Calculated properties

Crystal  System  Method  Remark  Effective correlation energy U (negative for negative-U behavior), charge state +1 [eV]
a Si vacancy near the interface of SiO2 on 4H-SiC(11-20)  0.7 Å into the 4H-SiC from interface 2, at a site bonded to 3 C + 1 O  r²SCAN  one site in one model; the defect moves or rebonds away from this site; includes a wider rearrangement of the stack; its rebonding leaves an atom further out short of a bond; not converged with the cell's size; a broken-symmetry spin state; the same calculation in HSE06 missed its lab check  1.40